| Compound | Symmetry | Functional | Cohesion energy [eV atom⁻¹] | expt. |
|---|---|---|---|---|
| elemental silver (Ag) | Fm-3m | r2SCAN+rVV10 | 3.17 | cohesive energy 3 eV per atom (sublimation energy) |
| tungsten (W) | Im-3m | GGA-PBEsol | 9.14 | cohesive energy 849.4 kJ/mol (enthalpy of atomisation) |